Calculated properties

When Bi<sub>4</sub>P<sub>4</sub>Se<sub>8</sub>TeS<sub>3</sub> (Pm, #6) is calculated with PET-MAD-S 1.6+D3(BJ) (machine-learned potential), the mean atomic volume is 25.9 Å³/atom. We ran LDA on Pb<sub>3</sub>Fe<sub>2</sub>Mn (Cmmm, #65) and found that its mean atomic volume is 18.2 Å³/atom. We ran PBEsol on AlK<sub>3</sub>F<sub>6</sub> (I4/mmm, #139) and found that its mean atomic volume is 16.8 Å³/atom. When Sn<sub>2</sub>TiLu<sub>3</sub>N<sub>2</sub> (P3m1, #156) is calculated with r²SCAN, the mean atomic volume is 17.7 Å³/atom. When PbCsGeO<sub>3</sub>F (P-6m2, #187) is calculated with SevenNet-0+D3(BJ) (machine-learned potential), the mean atomic volume is 21.4 Å³/atom. We ran BEEF-vdW on Ga<sub>4</sub>InHgS<sub>8</sub> (P-42m, #111) and found that its mean atomic volume is 24.6 Å³/atom. When InAg<sub>6</sub>Ni<sub>3</sub>Sb (Cm, #8) (uniaxial [010] strain of +1%) is calculated with r²SCAN, the mean atomic volume is 16.2 Å³/atom. We ran r²SCAN+D3(BJ) on Al<sub>2</sub>Ga<sub>6</sub>Se<sub>5</sub>S<sub>3</sub> (P3m1, #156) and found that its mean atomic volume is 23.4 Å³/atom. When TaNaF<sub>6</sub> (Fm-3m, #225) is calculated with PBEsol, the mean atomic volume is 18.8 Å³/atom. We ran PET-OMat-S (machine-learned potential) on Fe<sub>2</sub>Pr<sub>2</sub>O<sub>3</sub>Se<sub>2</sub> (I4/mmm, #139) and found that its mean atomic volume is 17.8 Å³/atom. We ran r²SCAN on Sn<sub>3</sub>Cu<sub>5</sub>Ni<sub>4</sub> (P3m1, #156) and found that its mean atomic volume is 13.3 Å³/atom. When TaCa<sub>2</sub>N<sub>3</sub> (C2/m, #12) is calculated with r²SCAN, the mean atomic volume is 12.8 Å³/atom.